Computed values

Within r2SCAN, Tl$_{2}$Mn$_{2}$VSe$_{4}$ (C2/m, monoclinic) is found to have a sizes of spin moments (with spin-orbit coupling, Mn) of 4.01 μB and a sizes of spin moments (with spin-orbit coupling, V) of 2.44 μB. Li$_{3}$Sr$_{2}$IrO$_{6}$ (P$\bar{1}$, triclinic) was studied in r2SCAN, where its sizes of spin moments (with spin-orbit coupling, Ir) equals 0.80 μB. V$_{6}$InSn (Pm$\bar{3}$, cubic) was studied in r2SCAN, where its sizes of spin moments (with spin-orbit coupling, V) equals 1.58 μB. HfMnAu4 (C2/m) was studied in r2SCAN, where its sizes of spin moments (with spin-orbit coupling, Mn) equals 4.28 μB and its net spin moment (with spin-orbit coupling) equals 4.44 μB per formula unit.